Relaxed structures from a DFT study of Sb on Mo's site at the ⟨100⟩ edge dislocation in Mo (Im-3m)

They can include metastable forms and reference structures, such as a clean host or a free molecule. Learned potentials proposed many of the starting structures, and made any amorphous part.

The defect in the dipole's cell (Mo587Sb), relaxed in PBEsol with the first 372 atoms held:
588
Lattice="33.1361 0 0 0.0801 30.9729 2.2131 0 0 8.8525" pbc="T T T"
Mo 2.434 0.115 2.214
Mo 5.752 0.269 2.214
Mo 12.323 0.321 2.215
Mo 9.05 0.395 2.215
Mo 30.522 2.029 2.214
Mo 0.67 2.172 2.214
Mo 3.99 2.324 2.214
Mo 14.122 2.3 2.215
Mo 7.349 2.524 2.214
Mo 10.694 2.629 2.215
Mo 25.617 4.036 2.215
Mo 19.206 4.133 2.215
Mo 28.83 4.128 2.214
Mo 15.973 4.303 2.215
Mo 32.056 4.253 2.214
Mo 2.166 4.386 2.214
Mo 5.458 4.538 2.214
Mo 12.685 4.525 2.216
Mo 8.857 4.796 2.215
Mo 24.039 6.228 2.215
Mo 20.884 6.273 2.215
Mo 27.196 6.273 2.215
Mo 17.724 6.394 2.215
Mo 30.359 6.372 2.214
Mo 0.39 6.494 2.215
Mo 3.573 6.622 2.215
Mo 11.289 6.626 2.218
Mo 14.548 6.554 2.215
Mo 6.757 6.777 2.215
Mo 19.416 8.543 2.215
Mo 22.511 8.459 2.215
Mo 25.614 8.457 2.215
Mo 28.721 8.528 2.214
Mo 31.82 8.642 2.214
Mo 16.344 8.687 2.215
Mo 1.76 8.773 2.214
Mo 13.34 8.846 2.216
Mo 4.787 8.926 2.214
Mo 7.712 9.121 2.216
Mo 10.466 9.086 2.216
Mo 21.018 10.728 2.215
Mo 24.078 10.677 2.214
Mo 27.144 10.715 2.214
Mo 30.202 10.817 2.214
Mo 17.98 10.856 2.215
Mo 0.104 10.951 2.214
Mo 14.979 11.032 2.215
Mo 3.113 11.105 2.214
Mo 12.019 11.245 2.215
Mo 6.087 11.284 2.215
Mo 9.059 11.44 2.216
Mo 22.566 12.93 2.214
Mo 25.606 12.921 2.214
Mo 19.54 13.039 2.215
Mo 28.644 13.005 2.214
Mo 31.664 13.139 2.214
Mo 16.539 13.212 2.215
Mo 1.531 13.295 2.214
Mo 13.554 13.409 2.215
Mo 4.524 13.46 2.214
Mo 7.526 13.598 2.215
Mo 10.556 13.59 2.215
Mo 30.127 15.33 2.214
Mo 33.128 15.487 2.214
Mo 2.993 15.645 2.214
Mo 15.066 15.583 2.214
Mo 6.005 15.781 2.215
Mo 9.036 15.83 2.215
Mo 12.066 15.757 2.214
Mo 31.589 17.68 2.214
Mo 1.456 17.835 2.215
Mo 4.477 17.969 2.215
Mo 10.555 18.044 2.214
Mo 7.514 18.054 2.215
Mo 33.016 20.023 2.215
Mo 2.918 20.157 2.215
Mo 5.977 20.26 2.215
Mo 9.043 20.297 2.214
Mo 1.3 22.333 2.214
Mo 4.4 22.446 2.214
Mo 7.506 22.517 2.214
Mo 10.61 22.515 2.213
Mo 2.761 24.602 2.214
Mo 5.925 24.702 2.214
Mo 9.081 24.747 2.214
Mo 1.064 26.721 2.214
Mo 4.29 26.847 2.214
Mo 7.504 26.938 2.214
Mo 10.705 26.945 2.214
Mo 32.45 28.802 2.214
Mo 2.599 28.945 2.214
Mo 5.874 29.08 2.214
Mo 9.124 29.161 2.214
Mo 0.778 0.038 4.427
Mo 4.091 0.192 4.427
Mo 7.407 0.346 4.428
Mo 10.68 0.395 4.428
Mo 28.881 1.958 4.428
Mo 32.161 2.1 4.427
Mo 2.322 2.247 4.427
Mo 5.661 2.414 4.427
Mo 12.339 2.514 4.428
Mo 9 2.595 4.428
Mo 27.222 4.077 4.428
Mo 17.583 4.215 4.428
Mo 30.44 4.188 4.428
Mo 0.538 4.319 4.428
Mo 14.342 4.405 4.428
Mo 3.791 4.456 4.427
Mo 7.144 4.661 4.428
Mo 10.455 4.899 4.429
Mo 22.459 6.238 4.428
Mo 25.615 6.241 4.428
Mo 19.301 6.326 4.428
Mo 28.774 6.317 4.427
Mo 31.938 6.432 4.428
Mo 16.128 6.475 4.428
Mo 1.97 6.557 4.427
Mo 12.932 6.615 4.43
Mo 5.148 6.69 4.428
Mo 8.415 6.878 4.427
Mo 24.06 8.447 4.428
Mo 20.96 8.493 4.428
Mo 27.167 8.486 4.428
Mo 17.872 8.609 4.428
Mo 30.271 8.582 4.427
Mo 0.225 8.705 4.427
Mo 3.281 8.844 4.428
Mo 14.824 8.769 4.429
Mo 11.86 8.926 4.429
Mo 6.259 9.002 4.428
Mo 9.098 9.301 4.43
Mo 22.546 10.692 4.428
Mo 25.611 10.685 4.427
Mo 19.496 10.786 4.428
Mo 28.675 10.76 4.427
Mo 16.474 10.94 4.428
Mo 31.725 10.88 4.427
Mo 1.613 11.026 4.427
Mo 13.495 11.123 4.428
Mo 4.602 11.191 4.428
Mo 7.555 11.398 4.428
Mo 10.557 11.389 4.429
Mo 24.086 12.912 4.427
Mo 21.05 12.973 4.428
Mo 27.127 12.953 4.427
Mo 18.036 13.118 4.428
Mo 30.156 13.068 4.427
Mo 0.031 13.216 4.427
Mo 15.046 13.31 4.428
Mo 3.028 13.378 4.427
Mo 6.022 13.54 4.428
Mo 12.062 13.508 4.428
Mo 9.043 13.622 4.428
Mo 28.623 15.259 4.427
Mo 31.628 15.407 4.428
Mo 1.492 15.567 4.427
Mo 4.498 15.715 4.428
Mo 13.567 15.676 4.427
Mo 7.518 15.821 4.428
Mo 10.553 15.811 4.428
Mo 33.089 17.759 4.428
Mo 2.965 17.906 4.428
Mo 5.994 18.022 4.428
Mo 12.071 18.002 4.427
Mo 9.035 18.062 4.428
Mo 1.396 20.094 4.428
Mo 4.446 20.214 4.428
Mo 7.51 20.289 4.427
Mo 10.575 20.283 4.427
Mo 32.895 22.269 4.428
Mo 2.85 22.392 4.428
Mo 5.954 22.488 4.427
Mo 9.06 22.527 4.427
Mo 1.182 24.542 4.427
Mo 4.346 24.657 4.427
Mo 7.506 24.734 4.427
Mo 10.661 24.736 4.427
Mo 2.68 26.786 4.427
Mo 5.898 26.898 4.427
Mo 9.107 26.956 4.427
Mo 0.96 28.874 4.427
Mo 4.24 29.016 4.427
Mo 7.503 29.132 4.427
Mo 10.745 29.151 4.428
Mo 32.342 30.936 4.427
Mo 2.434 0.115 6.641
Mo 5.753 0.269 6.64
Mo 12.323 0.321 6.641
Mo 9.05 0.395 6.641
Mo 30.522 2.029 6.641
Mo 0.67 2.172 6.641
Mo 3.99 2.324 6.64
Mo 14.122 2.3 6.641
Mo 7.349 2.524 6.641
Mo 10.694 2.629 6.641
Mo 25.617 4.036 6.641
Mo 19.206 4.133 6.641
Mo 28.83 4.128 6.641
Mo 15.973 4.303 6.641
Mo 32.056 4.253 6.641
Mo 2.166 4.386 6.641
Mo 5.458 4.538 6.64
Mo 12.685 4.525 6.642
Mo 8.857 4.797 6.641
Mo 24.039 6.228 6.641
Mo 20.884 6.273 6.641
Mo 27.196 6.273 6.641
Mo 17.724 6.394 6.641
Mo 30.359 6.372 6.64
Mo 0.39 6.494 6.641
Mo 3.573 6.622 6.641
Mo 11.289 6.626 6.643
Mo 14.548 6.554 6.642
Mo 6.757 6.777 6.641
Mo 19.416 8.543 6.641
Mo 22.511 8.459 6.641
Mo 25.614 8.457 6.641
Mo 28.721 8.528 6.641
Mo 31.82 8.642 6.64
Mo 16.344 8.687 6.642
Mo 1.76 8.773 6.64
Mo 13.34 8.846 6.643
Mo 4.787 8.926 6.641
Mo 7.712 9.121 6.642
Mo 10.466 9.086 6.643
Mo 21.018 10.728 6.641
Mo 24.078 10.677 6.641
Mo 27.144 10.715 6.64
Mo 30.202 10.817 6.64
Mo 17.98 10.856 6.641
Mo 0.104 10.951 6.64
Mo 14.979 11.032 6.641
Mo 3.113 11.105 6.64
Mo 12.019 11.245 6.641
Mo 6.087 11.284 6.641
Mo 9.059 11.44 6.642
Mo 22.566 12.93 6.641
Mo 25.606 12.921 6.64
Mo 19.54 13.039 6.641
Mo 28.644 13.005 6.64
Mo 31.664 13.139 6.64
Mo 16.539 13.212 6.641
Mo 1.531 13.295 6.64
Mo 13.554 13.409 6.641
Mo 4.524 13.46 6.64
Mo 7.526 13.598 6.641
Mo 10.556 13.59 6.641
Mo 30.127 15.33 6.64
Mo 33.128 15.487 6.64
Mo 2.993 15.645 6.641
Mo 15.066 15.583 6.64
Mo 6.005 15.781 6.641
Mo 9.036 15.83 6.641
Mo 12.066 15.757 6.641
Mo 31.589 17.68 6.641
Mo 1.456 17.835 6.641
Mo 4.477 17.969 6.641
Mo 10.555 18.044 6.64
Mo 7.514 18.054 6.641
Mo 33.016 20.023 6.641
Mo 2.918 20.157 6.641
Mo 5.977 20.26 6.641
Mo 9.043 20.297 6.64
Mo 1.3 22.333 6.641
Mo 4.4 22.446 6.641
Mo 7.506 22.517 6.64
Mo 10.61 22.515 6.64
Mo 2.761 24.602 6.641
Mo 5.925 24.702 6.64
Mo 9.081 24.747 6.64
Mo 1.064 26.721 6.64
Mo 4.29 26.847 6.64
Mo 7.504 26.938 6.64
Mo 10.705 26.945 6.64
Mo 32.45 28.802 6.641
Mo 2.599 28.945 6.64
Mo 5.874 29.08 6.64
Mo 9.124 29.161 6.64
Mo 0.778 0.038 8.854
Mo 4.091 0.192 8.854
Mo 7.407 0.346 8.854
Mo 10.68 0.395 8.855
Mo 28.881 1.958 8.855
Mo 32.161 2.1 8.854
Mo 2.322 2.247 8.854
Mo 5.661 2.414 8.854
Mo 12.339 2.514 8.855
Mo 9 2.595 8.855
Mo 27.222 4.077 8.854
Mo 17.583 4.215 8.854
Mo 30.44 4.188 8.854
Mo 0.538 4.319 8.854
Mo 14.341 4.405 8.855
Mo 3.791 4.456 8.854
Mo 7.144 4.661 8.855
Mo 10.456 4.897 8.856
Mo 22.459 6.238 8.855
Mo 25.615 6.241 8.855
Mo 19.301 6.326 8.855
Mo 28.774 6.317 8.854
Mo 31.938 6.432 8.855
Mo 16.128 6.475 8.855
Mo 1.97 6.557 8.854
Mo 12.932 6.615 8.857
Mo 5.148 6.69 8.855
Mo 8.415 6.878 8.854
Mo 24.06 8.447 8.855
Mo 20.96 8.493 8.855
Mo 27.167 8.486 8.854
Mo 17.872 8.609 8.855
Mo 30.271 8.582 8.854
Mo 0.225 8.705 8.854
Mo 3.281 8.844 8.854
Mo 14.824 8.769 8.856
Mo 11.86 8.926 8.856
Mo 6.259 9.002 8.855
Mo 9.098 9.301 8.856
Mo 22.546 10.692 8.854
Mo 25.611 10.685 8.854
Mo 19.496 10.786 8.855
Mo 28.675 10.76 8.854
Mo 16.474 10.94 8.855
Mo 31.725 10.88 8.854
Mo 1.613 11.026 8.854
Mo 13.495 11.123 8.855
Mo 4.602 11.192 8.854
Mo 7.555 11.398 8.854
Mo 10.557 11.389 8.855
Mo 24.086 12.912 8.854
Mo 21.05 12.973 8.854
Mo 27.127 12.953 8.854
Mo 18.036 13.118 8.855
Mo 30.156 13.068 8.854
Mo 0.031 13.216 8.854
Mo 15.046 13.31 8.855
Mo 3.028 13.378 8.854
Mo 6.022 13.54 8.855
Mo 12.062 13.508 8.855
Mo 9.043 13.622 8.855
Mo 28.623 15.259 8.854
Mo 31.628 15.407 8.854
Mo 1.492 15.567 8.854
Mo 4.498 15.715 8.855
Mo 13.567 15.676 8.854
Mo 7.518 15.821 8.855
Mo 10.553 15.811 8.854
Mo 33.089 17.759 8.855
Mo 2.965 17.906 8.854
Mo 5.994 18.022 8.855
Mo 12.071 18.002 8.854
Mo 9.035 18.062 8.854
Mo 1.396 20.094 8.855
Mo 4.446 20.214 8.854
Mo 7.51 20.289 8.854
Mo 10.575 20.283 8.854
Mo 32.895 22.269 8.854
Mo 2.85 22.392 8.854
Mo 5.954 22.488 8.854
Mo 9.06 22.527 8.854
Mo 1.182 24.542 8.854
Mo 4.346 24.657 8.854
Mo 7.506 24.734 8.854
Mo 10.661 24.736 8.853
Mo 2.68 26.786 8.854
Mo 5.898 26.898 8.854
Mo 9.107 26.956 8.854
Mo 0.96 28.874 8.854
Mo 4.24 29.016 8.854
Mo 7.503 29.132 8.854
Mo 10.745 29.151 8.854
Mo 32.342 30.936 8.854
Mo 15.679 0.062 2.214
Mo 23.997 1.819 2.214
Mo 20.753 1.876 2.215
Mo 27.248 1.898 2.216
Mo 17.472 2.064 2.216
Mo 22.416 4.031 2.215
Mo 24.086 15.142 2.214
Mo 21.053 15.212 2.214
Mo 27.116 15.194 2.214
Mo 18.053 15.387 2.215
Mo 22.565 17.377 2.213
Mo 25.594 17.377 2.214
Mo 28.596 17.516 2.215
Mo 19.559 17.554 2.214
Mo 16.576 17.759 2.214
Mo 13.577 17.934 2.214
Mo 24.067 19.52 2.213
Mo 21.09 19.685 2.213
Mo 27.028 19.7 2.214
Mo 18.138 19.947 2.213
Mo 30.006 19.867 2.215
Mo 15.136 20.114 2.214
Mo 12.1 20.245 2.214
Mo 22.613 21.759 2.212
Mo 25.396 21.874 2.213
Mo 28.337 22.043 2.215
Mo 19.758 22.102 2.213
Mo 31.362 22.2 2.215
Mo 16.756 22.273 2.213
Mo 13.697 22.43 2.213
Mo 26.391 24.195 2.214
Mo 18.531 24.397 2.213
Sb 22.244 24.391 2.214
Mo 29.555 24.351 2.215
Mo 32.731 24.479 2.214
Mo 15.393 24.576 2.213
Mo 12.235 24.702 2.214
Mo 24.406 26.231 2.215
Mo 20.378 26.419 2.213
Mo 27.685 26.444 2.215
Mo 30.96 26.588 2.215
Mo 17.143 26.667 2.214
Mo 13.914 26.841 2.213
Mo 22.43 28.369 2.215
Mo 25.799 28.475 2.215
Mo 18.992 28.67 2.214
Mo 29.142 28.654 2.215
Mo 15.656 28.91 2.214
Mo 12.366 29.102 2.214
Mo 24.071 30.586 2.214
Mo 20.792 30.655 2.214
Mo 27.378 30.715 2.215
Mo 17.444 30.913 2.214
Mo 30.691 30.861 2.214
Mo 13.984 0.195 4.428
Mo 22.375 1.829 4.427
Mo 25.617 1.847 4.428
Mo 19.114 1.963 4.427
Mo 15.801 2.173 4.428
Mo 24.013 4.02 4.428
Mo 20.811 4.071 4.428
Mo 22.568 15.162 4.427
Mo 25.603 15.153 4.428
Mo 19.552 15.293 4.428
Mo 16.559 15.484 4.428
Mo 24.079 17.351 4.429
Mo 27.098 17.435 4.428
Mo 21.056 17.456 4.428
Mo 30.093 17.596 4.428
Mo 18.071 17.659 4.426
Mo 15.082 17.853 4.427
Mo 22.562 19.572 4.434
Mo 25.56 19.587 4.425
Mo 19.619 19.838 4.432
Mo 28.517 19.781 4.429
Mo 31.508 19.948 4.427
Mo 16.64 20.026 4.428
Mo 13.621 20.187 4.427
Mo 24.015 21.688 4.419
Mo 21.223 22.024 4.437
Mo 26.862 21.97 4.426
Mo 29.841 22.128 4.427
Mo 18.274 22.199 4.428
Mo 15.237 22.361 4.426
Mo 12.156 22.481 4.428
Mo 27.992 24.281 4.425
Mo 20.152 24.355 4.431
Mo 31.157 24.416 4.428
Mo 16.968 24.492 4.425
Mo 13.812 24.649 4.428
Mo 26.022 26.324 4.436
Mo 29.34 26.52 4.43
Mo 18.769 26.555 4.429
Mo 32.587 26.655 4.428
Mo 15.535 26.759 4.428
Mo 12.309 26.907 4.427
Mo 24.121 28.391 4.432
Mo 20.776 28.462 4.419
Mo 27.473 28.571 4.43
Mo 30.804 28.73 4.428
Mo 17.325 28.796 4.427
Mo 14.008 29.013 4.428
Mo 22.439 30.591 4.427
Mo 25.719 30.637 4.429
Mo 19.138 30.777 4.427
Mo 29.035 30.786 4.428
Mo 24.77 24.103 4.479
Mo 22.648 26.19 4.488
Mo 15.68 0.062 6.641
Mo 23.997 1.819 6.642
Mo 20.753 1.876 6.64
Mo 27.248 1.898 6.64
Mo 17.472 2.063 6.639
Mo 22.415 4.031 6.641
Mo 24.086 15.143 6.64
Mo 21.055 15.214 6.64
Mo 27.115 15.194 6.64
Mo 18.054 15.389 6.641
Mo 22.563 17.379 6.64
Mo 25.593 17.381 6.64
Mo 28.595 17.514 6.641
Mo 19.564 17.56 6.64
Mo 16.578 17.757 6.64
Mo 13.579 17.933 6.64
Mo 24.059 19.539 6.64
Mo 21.098 19.726 6.639
Mo 27.033 19.689 6.64
Mo 18.133 19.933 6.64
Mo 30.008 19.868 6.641
Mo 15.135 20.114 6.639
Mo 12.1 20.244 6.64
Mo 25.407 21.844 6.64
Mo 22.654 21.886 6.639
Mo 28.336 22.046 6.641
Mo 19.779 22.112 6.638
Mo 31.362 22.199 6.641
Mo 16.771 22.282 6.639
Mo 13.701 22.429 6.639
Mo 26.379 24.194 6.641
Mo 21.835 24.342 6.64
Mo 29.556 24.349 6.64
Mo 18.581 24.407 6.639
Mo 32.733 24.48 6.641
Mo 15.401 24.577 6.639
Mo 12.237 24.703 6.64
Mo 24.243 26.194 6.64
Mo 20.445 26.449 6.639
Mo 27.679 26.441 6.641
Mo 30.962 26.589 6.641
Mo 17.154 26.664 6.64
Mo 13.914 26.842 6.64
Mo 22.429 28.383 6.641
Mo 25.775 28.46 6.641
Mo 19.004 28.668 6.64
Mo 29.142 28.655 6.641
Mo 15.655 28.909 6.64
Mo 12.366 29.101 6.641
Mo 24.075 30.592 6.641
Mo 20.792 30.658 6.64
Mo 27.373 30.711 6.641
Mo 17.446 30.91 6.64
Mo 30.69 30.862 6.641
Mo 22.562 19.572 8.845
Mo 19.619 19.837 8.847
Mo 21.222 22.024 8.842
Mo 24.771 24.103 8.804
Mo 20.153 24.355 8.845
Mo 22.646 26.19 8.793
Mo 26.022 26.324 8.846
Mo 13.983 0.195 8.854
Mo 22.376 1.829 8.854
Mo 25.618 1.848 8.854
Mo 19.116 1.961 8.854
Mo 15.803 2.172 8.854
Mo 24.013 4.021 8.854
Mo 20.81 4.07 8.854
Mo 22.568 15.162 8.853
Mo 25.604 15.153 8.852
Mo 19.552 15.293 8.853
Mo 16.559 15.484 8.853
Mo 24.079 17.351 8.851
Mo 27.098 17.435 8.853
Mo 21.056 17.456 8.851
Mo 30.093 17.596 8.854
Mo 18.071 17.658 8.854
Mo 15.082 17.853 8.853
Mo 25.56 19.587 8.855
Mo 28.517 19.781 8.853
Mo 31.508 19.948 8.854
Mo 16.64 20.026 8.852
Mo 13.621 20.187 8.853
Mo 24.013 21.689 8.858
Mo 26.861 21.97 8.854
Mo 29.841 22.128 8.854
Mo 18.274 22.198 8.85
Mo 15.237 22.361 8.853
Mo 12.156 22.481 8.852
Mo 27.992 24.281 8.856
Mo 31.157 24.416 8.853
Mo 16.968 24.493 8.854
Mo 13.812 24.648 8.851
Mo 29.34 26.52 8.852
Mo 18.77 26.555 8.85
Mo 32.587 26.655 8.853
Mo 15.535 26.759 8.853
Mo 12.309 26.907 8.853
Mo 24.12 28.39 8.85
Mo 20.776 28.463 8.861
Mo 27.473 28.571 8.854
Mo 30.804 28.729 8.854
Mo 17.325 28.796 8.852
Mo 14.008 29.013 8.854
Mo 22.439 30.591 8.855
Mo 25.719 30.637 8.853
Mo 19.139 30.776 8.853
Mo 29.035 30.786 8.854
